First-principles data

When one impact of a neutral 25 eV Ar atom on initially bare Cu(111), after adding 9.1 Cl per nm² (incident along the normal, on a line that passes 0.30 Å from Cu 0.5 Å below the top and 1.30 Å from Cu 2.5 Å below the top, slab at 0 K) is calculated with r2SCAN molecular dynamics (remark: one trajectory, not a mean), the maximum depth d_max of Ar below the topmost host atom (negative above it) is -0.70 Å, the minimum over time of the distance from the projectile to the nearest Cl atom is 2.66 Å, the minimum over time of the distance from the projectile to the nearest Cu atom is 1.39 Å, the maximum E_recoil over all Cu atoms of the slab is 17.66 eV and the maximum E_recoil over all Cl atoms of the slab is 0.25 eV.
When one impact of a neutral 42 eV Ar atom on graphite(0001) (incident along the normal, on a line that passes 0.08 Å from C at the top and 1.36 Å from C at the top, slab at 0 K) is calculated with r2SCAN molecular dynamics (remark: one trajectory, not a mean), the maximum depth d_max of Ar below the topmost host atom (negative above it) is -0.16 Å, the minimum over time of the distance from the projectile to the nearest C atom is 1.31 Å and the maximum E_recoil over all C atoms of the slab is 11.29 eV.